crystal; space group; system; functional; remark; result; expt.
Zr2SnSSe5; Cm, no. 8; +1.6% equibiaxial strain in (001); BEEF-vdW; -; "E_strain 3.728 meV/atom; average in-plane stress (σ_xx + σ_yy)/2 (tensile > 0) 1.293 GPa"; -
FrKScAgCl6; F-43m, no. 216; -; TM; -; median energy of optical excitations 8.658 eV; -
Sr2IrInO6; C2/m; +1.5% biaxial strain in the (001) plane; optB88-vdW; -; magnetization M 0.2 μB per atom; -
V4O9; Pnma, no. 62; -; HSE06; doubtful: the cell isn't fully relaxed; magnetization M 0.2 μB per atom; -
ordered Ta0.25Nb0.75N; Cm, no. 8; -; r²SCAN; -; N-site bond length averaged over the 6 nearest neighbours 2.233 Å; -
In2AlAs2Sb; P-3m1, no. 164; lattice fixed to that of In2AlP2Sb; SCAN; -; density of states within about 0.2 eV of the Fermi energy 0.401 states/eV per atom; -
TaRhAu; I4mm, no. 107; -; PBEsol+DMFT; -; "maximum PM-phase persistent d-shell moment 0.037 μ_B; largest unscreened (instantaneous) d-shell local moment 1.226 μ_B; QP mass enhancement 1.038"; -
chalcopyrite cadmium tin diphosphide; I-42d, no. 122; -; HSEsol; -; calculated band gap 1.1 eV; band gap 1.23 eV (77 K, direct, A transition, photoluminescence)
MoRu2Co; Pmm2, no. 25; -; r²SCAN; -; "mass per unit volume 11.29 g/cm^3; mean nearest-neighbor separation 2.609 Å; unit-cell edge length a 3.753 Å; unit cell dimension b 3.758 Å; unit-cell parameter c 7.449 Å; Mo-site bond length averaged over the 12 nearest neighbours 2.649 Å"; -
Ag3GeF7; R3m; on the lattice of Ag3TiF7; r²SCAN; -; "R(589 nm) 8.691 %; n at 589 nm 1.829; extinction coefficient k at 589 nm 0.094; n at 193 nm 1.691; extinction coefficient k at 193 nm 0.258"; -
MgIn2N; P63/mmc, no. 194; -; r²SCAN; -; "mass per unit volume 6.086 g/cm^3; mean nearest-neighbor separation 2.546 Å; unit-cell edge length a 3.352 Å; unit-cell parameter c 15.03 Å; In-site bond length averaged over the 3 nearest neighbours 2.371 Å"; -
CaPbTl2Se2Cl2; R3m, no. 160; -; LDA; -; calculated direct gap E_g,dir 1.322 eV; -